{"compound": "MgRh2Zn2", "system": "(100) slab, approximately 14 Å thick, indexed in the ordered unit cell, with Cd on the outermost Zn sites", "method": "r2SCAN", "work function [eV]": 4.13}
{"compound": "TiAl5", "space_group": "C2/m", "system": "(010)-oriented surface, 8.5 Å slab", "method": "r2SCAN", "work function [eV]": 3.94}
{"compound": "LuNiAl2", "space_group": "Cmcm", "system": "(001) surface, 13.5 Å film", "method": "BLYP", "work function [eV]": 3.42}
{"compound": "FeCo4", "space_group": "R-3m", "system": "(0001)-oriented surface, 12.0 Å slab", "method": "BEEF-vdW", "work function [eV]": 4.55}
{"compound": "YScPd2", "space_group": "Fm-3m", "system": "(110)-oriented surface, 7.1 Å slab", "method": "HSE06", "work function [eV]": 3.40}
{"compound": "In2GaTe2Se", "space_group": "Imm2", "system": "(100) surface, 6.3 Å film", "method": "HSE06", "work function [eV]": 4.70}
{"compound": "ScPt3Al2", "space_group": "P63/mmc", "system": "(10-10)-oriented surface, 11.1 Å slab", "method": "HSE12s", "work function [eV]": 4.38}
{"compound": "MoCo3Ni4", "space_group": "I4/mmm", "system": "(100)-oriented surface, 3.5 Å slab", "method": "PBEsol", "remark": "doubtful", "work function [eV]": 4.90}
{"compound": "PdNi4", "system": "(110) film, about 9 Å thick ({100} on the underlying cubic axes)", "method": "PBEsol", "work function [eV]": 5.06}
{"compound": "Fe2Pt", "system": "(001) slab, about 11 Å thick, with nickel in place of the outermost iron", "method": "HSE06", "remark": "doubtful", "work function [eV]": 4.56}
{"compound": "MgNbCo2", "space_group": "P4/mmm", "system": "(110) surface, 8.6 Å film", "method": "mBEEF", "remark": "doubtful", "work function [eV]": 4.28}
{"compound": "BaAu3Si", "space_group": "R3m", "system": "(11-20)-oriented surface, 13.5 Å slab", "method": "LDA", "remark": "doubtful: the cells may differ in a second way, such as a distortion that only some of them made, so their differences needn't come from the stated change", "work function [eV]": 3.52}
{"compound": "Mn3Ir", "space_group": "Pm-3m", "system": "(111)-oriented surface, 6.2 Å slab", "method": "HSE06", "remark": "doubtful: the run may have ended in a false, metastable or unconverged electronic or spin state", "work function [eV]": 4.94}
{"compound": "MgRuGa", "space_group": "I4mm", "system": "(110) surface, 13.5 Å film", "method": "HSE06", "work function [eV]": 4.19}
{"compound": "BaTiH4", "space_group": "R-3m", "system": "(11-20)-oriented surface, 8.6 Å slab", "method": "r2SCAN", "work function [eV]": 1.57}
{"compound": "Ti7Rh", "space_group": "Immm", "system": "(100) surface, 6.1 Å film", "method": "HSE06", "work function [eV]": 3.48}
{"compound": "A-type terbium(III) oxide", "system": "(0001)-oriented surface, 5.8 Å slab", "expt.": "Tb2O3 (Ia-3): work function 2.1 eV (apparent (Richardson) work function, thermionic emission)", "method": "r2SCAN", "remark": "doubtful: the cells may be in different spin or electronic states, so their differences needn't come from the stated change", "work function [eV]": 3.56}
{"compound": "Zr4NiAg", "space_group": "P4/mcc", "system": "(101)-oriented surface, 8.2 Å slab", "method": "WC", "work function [eV]": 3.03}
{"compound": "BaGa3Al", "space_group": "I4mm", "system": "(100) surface, 9.1 Å film", "method": "N12", "work function [eV]": 3.16}
{"compound": "UIrSn", "space_group": "P-62m", "system": "(10-10)-oriented surface, 12.6 Å slab", "method": "r2SCAN", "work function [eV]": 3.33}
{"compound": "TiCoAl", "space_group": "I4mm", "system": "(100)-oriented surface, 4.2 Å slab", "method": "r2SCAN", "work function [eV]": 3.69}
{"compound": "Lu2Cu2In", "space_group": "P4/mbm", "system": "(100)-oriented surface, 7.2 Å slab", "method": "r2SCAN", "work function [eV]": 3.42}
{"compound": "Ga3NPSb", "space_group": "Imm2", "system": "(100)-oriented surface, 3.7 Å slab", "method": "HSE03", "work function [eV]": 4.30}
{"compound": "SrSc2In3", "space_group": "P4/mmm", "system": "(101)-oriented surface, 13.8 Å slab", "method": "HSE06", "work function [eV]": 3.39}